First-principles data

Rb4GaI5 in I4
functional: HSE06
computed band-gap energy: 4.10 eV